DFT results

* VSnAs2 (C2/m): r2SCAN+rVV10 atomic volume 18.8 Å3/atom
* Heusler Co2FeGe: r²SCAN shear modulus 102 GPa, Young's modulus E 265 GPa
* orthorhombic hafnium sulfide Hf2S5 (Pmma): r2SCAN+rVV10 computed smallest valence-to-conduction band separation at the same k-point 1.31 eV
* rhombohedral CoF6Sb (R3): r2SCAN+U+rVV10 maximum on-site magnetic moment 2.57 μB, magnetization 0.00 T, energetic preference for ferromagnetism over the lowest-lying alternative ordering -10 meV per magnetic atom
* orthorhombic CsInO4Si (C2221): r2SCANh atomic volume 18.4 Å3/atom
* rhombohedral beryllium tungsten nitride BeWN2 (R3m): HSE computed E_gap 1.88 eV
* rhombohedral barium lanthanum nickel oxide Ba4LaNi3O12 (R-3m): r²SCAN net spin moment 0.05 μ_B/atom
* Mn6CoIr (I4/mmm): r²SCAN maximum on-site magnetic moment 3.78 μB, magnetization 0.87 T, unsigned degree of spin polarisation at EF 49 %, energetic preference for ferromagnetism over the lowest-lying alternative ordering -238 meV per magnetic atom
* tetragonal B2BiSe6 (P42/mnm): r2SCAN+rVV10 ρ 5.42 g/cm3, energy relative to competing phases 214 meV atom⁻¹, energy of cohesion 3.51 eV/atom, DOS at EF 0.33 per eV per atom
* trigonal tin niobium selenide SnNb2Se4 (P-3m1): HSE computed E_gap 0.00 eV
* orthorhombic manganese vanadium iodide Mn2VI6 (Pnnm): HSE HSE06-calculated average altermagnetic (AM) splitting of opposite-spin bands 0.008 eV
* Mn2Ti7Nb2N9 (I4/mmm): r²SCAN ρ 6.21 g/cm3, energy relative to competing phases 41 meV atom⁻¹, energy of cohesion 6.35 eV/atom, DOS at EF 0.41 per eV per atom
* Sn2NbTe6 (P2): r2SCAN+rVV10 ρ 6.59 g/cm3, energy relative to competing phases 44 meV atom⁻¹, energy of cohesion 3.49 eV/atom, DOS at EF 0.32 per eV per atom
* tetragonal molybdenum germanide Mo5Ge3 (I4/mcm), no spin: r²SCAN ρ 9.64 g/cm3, energy of cohesion 5.08 eV/atom, DOS at EF 0.531 per eV per atom
* Sr5O3 (P4/nmm): r²SCAN atomic volume 27.2 Å3/atom
* hexagonal zirconium niobium oxide ZrNb2O5 (P63mc): r²SCAN atomic volume 10.8 Å3/atom
* SrRh2Ge4 (P4/mmm): r²SCAN ΔEf -0.38 eV/atom
* (331) cubic Sc-Pd-Be compound ScPdBe2 surface (Fm-3m): r²SCAN surface formation energy 1.86 J/m²
* orthorhombic lithium nickel nitride Li3Ni2N2 (Pmm2): r²SCAN atomic volume 12.1 Å3/atom
* monoclinic gold fluoride AuF (C2/m): r²SCAN ρ 10.04 g/cm3, energy of cohesion 2.82 eV/atom
* rhombohedral BaO18Ru3SbSr5Ti (R3): HSE computed smallest valence-to-conduction band separation at the same k-point 1.53 eV
* triclinic AuCs4Cu3Se2Te14 (P1): r²SCAN r2SCAN-calculated ε_inf 10.60
* NiReO4 (I41md): r2SCAN+U maximum on-site magnetic moment 1.64 μB, magnetization 0.18 T, unsigned degree of spin polarisation at EF 99 %, energetic preference for ferromagnetism over the lowest-lying alternative ordering 7.1 meV per magnetic atom
* rhombohedral neodymium iron oxide NdFeO3 (R-3c): r2SCAN+U ρ 6.96 g/cm3, energy relative to competing phases 24 meV atom⁻¹ [expt.: NdFeO3 (orthorhombic, Pnma): density 7.01 g/cm³]
* triclinic manganese fluoride MnF6 (P-1): r2SCAN+U+rVV10 E(trial's own order) − E(lowest order found, collinear or not) 0.0 meV per magnetic atom, frozen-geometry noncollinear (NCL) energy gain 0.0 meV per magnetic atom, stabilisation energy of non-collinear magnetic order with respect to the lowest-energy collinear order 0.0 meV per magnetic atom, E(lowest coplanar or collinear) − E(noncoplanar) 0.0 meV per magnetic atom, EFM − E_min (minimum over collinear and non-collinear orders) 0.0 meV per magnetic atom, magnetisation with non-collinear order allowed 0.14 T
* NaCrP2S6 (P21/c): r²SCAN atomic volume 23.0 Å3/atom
* tetragonal Mg-Zr-Cr compound Mg2ZrCr (P4/nmm): r²SCAN ρ 3.93 g/cm3, energy of cohesion 3.13 eV/atom, DOS at EF 0.337 per eV per atom
* (110) tetragonal silver manganese indium telluride AgMn2InTe4 surface (I-42m): r2SCAN+rVV10 surface formation energy 0.45 J/m²
* orthorhombic BrF3 (Cmc21): r2SCAN+rVV10 ΔEf -0.96 eV/atom
* rhombohedral sodium gallium chromium oxide NaGaCr2O4 (R3m): r2SCAN+U (remark: the magnetic order is undecided) maximum on-site magnetic moment 2.53 μB, magnetization 0.00 T, unsigned degree of spin polarisation at EF 41 %, energetic preference for ferromagnetism over the lowest-lying alternative ordering -24 meV per magnetic atom
* orthorhombic titanium iridium arsenide TiIrAs (Pnma): r2SCAN+rVV10 ΔEf -0.80 eV/atom
* monoclinic copper nickel oxide Cu4NiO5 (C2/c): r2SCAN+U ρ 6.59 g/cm3